## isolated Ar⁰–Re⁰ atom pair, lowest-lying state found, central collision (b = 0), energy in the centre-of-mass frame
scalar-relativistic MP2 results
remark: not checked against measurements; lacks spin-orbit coupling, which matters here
classical turning point at 1 eV: 2.441 Å
classical turning point at 3 eV: 2.035 Å
classical turning point at 10 eV: 1.668 Å
classical turning point at 30 eV: 1.373 Å
classical turning point at 100 eV: 1.077 Å

## gas-phase reaction TaMe5 + H2O → TaMe4(OH) + CH4
r2SCAN-D4//PBE0-D3(BJ) results
remark: not checked against measurements
molar enthalpy of reaction, Δ_rH_m, at 298 K: -176.5 kJ mol⁻¹